First-principles data

Cd2EuSb2 (P-3m1) by DFT-PBEsol -> E_form -0.49 eV per atom
M-Nb2O5 (I4/mmm), -1% uniaxial strain along [110] by DFT-PBEsol -> frequency of the lowest Γ-point optical mode (negative values denote imaginary frequencies) -84.35 cm-1
OsF6 (P-31m) by DFT (LDA) -> electronic DOS in a window of about ±0.2 eV centered on the Fermi energy 0.754 states/eV per atom, spin polarization P close to the Fermi level 99.72 %, maximum site-projected spin moment 1.255 μB
tetragonal Ag₇Au₂ (#139) by PET-OMat-S (machine-learned potential) -> bulk modulus B 96 GPa